Computed values

## tetragonal AlZrSe [P4/nmm, tetragonal]
DFT (PBEsol) results
N(E) within ~0.4 eV of E_F: 0.680 states/eV per atom